DFT results

We ran r2SCAN on Nb2Fe3Ga (P63/mmc) and found that its nearest neighbours (Fe–Fe) is 2.36 Å, its nearest neighbours (Fe–Ga) is 2.49 Å and its nearest neighbours (Nb–Ga) is 2.86 Å.
We ran r²SCAN+rVV10 on C8H20I4N2Pb (P21/c) and found that its nearest neighbours (N–H) is 1.03 Å, its nearest neighbours (H–C) is 1.09 Å, its nearest neighbours (H–I) is 2.55 Å and its nearest neighbours (Pb–I) is 3.20 Å.
When Fe3NiAl4 (P2/m) is calculated with r2SCAN, the nearest neighbours (Ni–Al) is 2.47 Å and the nearest neighbours (Fe–Al) is 2.50 Å.
When CaNiSn (C2/m) is calculated with r2SCAN, the nearest neighbours (Ni–Sn) is 2.50 Å and the nearest neighbours (Ca–Ni) is 2.73 Å.
When Ga(HF2)F2 (C2/c) is calculated with r²SCAN+rVV10, the nearest neighbours (H–F) is 1.14 Å and the nearest neighbours (Ga–F) is 1.87 Å.
We ran r2SCAN on Ca2Ir2Ge2B (C2/m) and found that its nearest neighbours (Ir–B) is 1.92 Å, its nearest neighbours (Ir–Ge) is 2.47 Å and its nearest neighbours (Ca–B) is 2.76 Å.
We ran r2SCAN on CaRhGa (P4/nmm) and found that its nearest neighbours (Rh–Ga) is 2.51 Å and its nearest neighbours (Ca–Rh) is 3.01 Å.
When HoTi2Ga4 (I4/mmm) is calculated with r2SCAN, the nearest neighbours (Ga–Ga) is 2.59 Å, the nearest neighbours (Ti–Ti) is 2.77 Å and the nearest neighbours (Ho–Ga) is 2.87 Å.
We ran r2SCAN on Y3Ni2Si4 (C2/m) and found that its nearest neighbours (Ni–Si) is 2.31 Å and its nearest neighbours (Y–Si) is 2.90 Å.
When GaSi23 (Pm-3n) is calculated with r2SCAN, the nearest neighbours (Si–Si) is 2.35 Å and the nearest neighbours (Ga–Si) is 3.24 Å.
When K2Li2TiS4 (P42/mcm) is calculated with r2SCAN, the nearest neighbours (Ti–S) is 2.26 Å, the nearest neighbours (Li–S) is 2.44 Å and the nearest neighbours (K–S) is 3.41 Å.
When C12H21ClN2O (P-1) is calculated with r²SCAN+rVV10, the nearest neighbours (H–O) is 0.98 Å, the nearest neighbours (H–N) is 1.04 Å, the nearest neighbours (C–H) is 1.08 Å, the nearest neighbours (C–C) is 1.39 Å, the nearest neighbours (C–N) is 1.43 Å and the nearest neighbours (H–Cl) is 2.04 Å.